Simulation summary

the reaction Ru(dmbd)(CO)3* → Ru(dmbd)(CO)2* + CO* on Ru(0001) precovered with 7.5 H per nm² (1.59 nm² cell, dmbd: 2,3-dimethylbutadiene) was studied in r²SCAN+rVV10//rev-vdW-DF2 (remark: the same calculation in rev-vdW-DF2 missed its lab check on clean surfaces' barriers), where its saddle-point energy with respect to the gaseous reactant equals -3.79 eV and its ΔETS relative to the clean surface (gas-phase reference for both) equals 0.43 eV.
Within r²SCAN+rVV10//rev-vdW-DF2, AlH2I* dissociation to AlH2* + I* at the (110) surface of molybdenum (remark: the same calculation in rev-vdW-DF2 missed its lab check) is found to have a saddle-point energy with respect to the gaseous reactant of -4.09 eV.